{"compound": "Cs2LiCaCl5", "space_group": "Cmc21", "method": "r²SCAN+rVV10", "computed band gap Eg [eV]": 5.57}
{"compound": "orthorhombic RhCa3", "space_group": "Cmcm", "method": "r²SCAN+rVV10", "bare plasma frequency ωpl [eV]": 3.36, "rms band velocity at the Fermi level [×10⁵ m/s]": 4.64, "λ × ρ0 [×10⁻¹⁶ Ω m²]": 21.1, "lowest plasma frequency ωp [eV]": 3.20, "maximum plasma energy ħω_p [eV]": 3.64, "product of resistivity and electron mean free path along the most favourable axis [×10⁻¹⁶ Ω m²]": 18.0}
{"compound": "monoclinic HgCuCsS2", "space_group": "P2/c", "method": "r²SCAN+rVV10", "hole eff. mass (b direction) [m_0]": 1.1, "[101] hole mass [m_0]": 1.2, "hole eff. mass (13° from [10−1]) [m_0]": 2.3}
{"compound": "triclinic C7H16F3NO3S", "space_group": "P-1", "method": "r²SCAN+rVV10 shifted to the HSE06 gap", "refractive index n at 32° from [100] (λ = 589 nm)": 1.49, "n(589 nm) at 13° from the b axis": 1.51, "n at 589 nm along the indicatrix axis 31° from the crystallographic c axis": 1.51}
{"compound": "Rb3RuO5", "space_group": "P3121", "method": "r2SCAN", "convex hull distance ΔE_hull [meV per atom]": 0.0, "crystal binding energy relative to isolated atoms [eV/atom]": 3.94, "density [g/cm3]": 4.20}
{"compound": "defect chalcopyrite manganese thiogallate", "method": "r²SCAN shifted to the HSE06 gap", "refractive index in the long-wavelength limit": 2.29, "high-frequency dielectric constant ε∞": 5.23, "refractive index at 589 nm": 2.38, "Δn (long-wavelength limit)": 0.019, "Δn(589 nm)": 0.023, "V-number": 18}
{"compound": "monoclinic strontium metavanadate", "space_group": "C2/m", "method": "r²SCAN shifted to the HSE06 gap", "refractive index in the long-wavelength limit": 1.94, "high-frequency dielectric constant ε∞": 3.78, "refractive index at 589 nm": 2.00, "Δn (long-wavelength limit)": 0.131, "Δn(589 nm)": 0.130, "V-number": 24}
{"compound": "orthorhombic MgTl2CsF5", "space_group": "Immm", "method": "r2SCAN", "energy spacing of the two uppermost valence bands [eV]": 0.00}
{"compound": "rhombohedral ZrPbCa2O6", "space_group": "R3", "method": "r²SCAN shifted to the HSE06 gap", "optical absorption edge at 1 μm⁻¹ (direct transitions only) [eV]": 4.21, "computed absorption onset relative to the band gap [eV]": 0.21, "optical absorption edge at 10 μm⁻¹ (direct transitions only) [eV]": 4.43, "absorption coefficient at 589 nm from direct transitions [per μm]": 0.00, "ideal solar cell efficiency η (thickness L = 0.5 μm, direct absorption) [%]": 0.0}
{"compound": "trigonal Pa2BaO6", "space_group": "P-3m1", "method": "r2SCAN", "hole eff. mass (ab plane) [m_0]": 3.2, "hole effective mass along c [m_0]": 1.8}
{"compound": "CsRbV2O6", "space_group": "C2/c", "method": "r2SCAN", "convex hull distance ΔE_hull [meV per atom]": 18, "crystal binding energy relative to isolated atoms [eV/atom]": 5.31, "density [g/cm3]": 3.51}
{"compound": "Sr3Pd3Zn", "space_group": "Cmcm", "method": "r2SCAN", "stiffness matrix element C11 [GPa]": 88.5, "stiffness matrix element C12 [GPa]": 37.3, "stiffness matrix element C13 [GPa]": 39.0, "stiffness matrix element C22 [GPa]": 69.1, "stiffness matrix element C23 [GPa]": 38.7, "stiffness matrix element C33 [GPa]": 77.5}
{"compound": "Fr2NiCl5", "space_group": "P4/mmm", "method": "r²SCAN+U+rVV10", "magnetic moment per atom [μB/atom]": 0.00}
{"compound": "PdIrF6", "space_group": "R-3", "method": "HSE06", "computed minimum direct band gap [eV]": 2.04}
{"compound": "orthorhombic Na2CsBSe3", "space_group": "Pmmn", "method": "r²SCAN+SOC", "spin-orbit-induced spin splitting in the valence band [meV]": 0.00, "spin-splitting parameter α of the valence band [eV Å]": 0.00, "spin-splitting energy ΔE (CB) [meV]": 0.00, "spin-splitting strength α in the conduction band [eV Å]": 0.00}
{"compound": "Pb5V3O12Cl", "space_group": "P63/m", "method": "r2SCAN", "ΔHf [eV/atom]": -2.06}
{"compound": "tetragonal GaCu2SrSe4", "space_group": "I-42m", "method": "r2SCAN", "real part of the dielectric constant at a wavelength of 633 nm": 7.2, "dielectric loss factor ε″ at 633 nm wavelength": 2.9}
{"compound": "monoclinic USc2Li2Se6", "space_group": "C2/m", "method": "HSE06", "computed band gap Eg [eV]": 2.20}
{"compound": "Ca3Ni2Si4", "space_group": "C2/m", "method": "r2SCAN", "interband ε2 at 3 eV": 8.5, "interband ε2 at 5 eV": 6.4}
{"compound": "rhombohedral Al2Ag4MgCa", "space_group": "R-3m", "method": "r2SCAN", "ΔHf [eV/atom]": -0.17}
{"compound": "cubic CmAg5", "space_group": "F-43m", "method": "r2SCAN", "bare plasma frequency ωpl [eV]": 3.99, "rms band velocity at the Fermi level [×10⁵ m/s]": 4.87, "λ × ρ0 [×10⁻¹⁶ Ω m²]": 17.7, "current spin polarization [%]": 15}
{"compound": "monoclinic Zn3AsAt3", "space_group": "Pm", "method": "r²SCAN+rVV10 shifted to the HSE06 gap", "computed absorption onset relative to the band gap [eV]": 0.06, "optical absorption edge at 10 μm⁻¹ (direct transitions only) [eV]": 3.06, "absorption coefficient at 589 nm from direct transitions [per μm]": 2.4, "ideal solar cell efficiency η (thickness L = 0.5 μm, direct absorption) [%]": 23.2}
{"compound": "hexagonal NaFr2As", "space_group": "P6_3/mmc", "method": "r²SCAN+rVV10", "As 4s orbital occupancy per atom": 1.8, "mean energy of the filled arsenic 4s states measured from the valence band edge [eV]": -8.58, "As 4p orbital occupancy per atom": 4.7, "mean energy of the filled arsenic 4p states measured from the valence band edge [eV]": -0.40}
{"compound": "tetragonal Al5FeHf", "space_group": "P4/mmm", "method": "r2SCAN", "shear modulus G [GPa]": 81.7, "Young's modulus E [GPa]": 197, "Poisson coefficient": 0.20, "density [g/cm3]": 5.48, "modulus of hydrostatic compression [GPa]": 111, "elastic anisotropy index Aᵁ": 0.05}